At the DFT-r2SCAN level, LiMoO<sub>2</sub>(AsO<sub>4</sub>) [#33] shows a calculated band gap of 2.88 eV.
According to HSE06 with spin-orbit coupling where it matters, at 300 K, Cu<sub>2</sub>HgSiSeS<sub>3</sub> [#8] has a density-of-states mass of the holes in HSE06 of 1.09 mₑ.
According to DFT-HSE06, Cs2Bi4Se7 [P21/m] has a calculated band gap of 1.29 eV.
According to r²SCAN+rVV10, Ag16Cd7RhGe8Te8Se24 [P1] has a largest atomic moment of 0.53 μB, a magnetisation of 0.00 T and a lead of parallel spins over the best other order of -3 meV per magnetic atom.